First-principles data

| Compound | Symmetry | System | Method | Remark | CBM depth below vacuum [eV] |
|---|---|---|---|---|---|
| PtSe2 | - | sheet | HSE | - | 4.18 |
| Sb3GaSeS3Te2 | - | ultrathin sheet | BLYP | doubtful | 4.22 |
| SnGeSi4(11-20) surface | P3m1 | H-terminated 6.1 Å slab | GGA-PBE | - | 3.37 |
| MgZn2O3(001) surface | Immm | 18.0 Å slab | GGA-PBEsol | - | 4.83 |